| Crystal | Symmetry | Method | Color coordinate L* | a* value | b* | CIELAB chroma |
|---|---|---|---|---|---|---|
| CaPtSn$_{3}$ | No. 107 | r2SCAN | 81 | 0.00 | -2 | 2 |
| AuRh$_{4}$Sn$_{3}$Sr$_{2}$ | No. 115 | r2SCAN | 78 | 1 | 4 | 4 |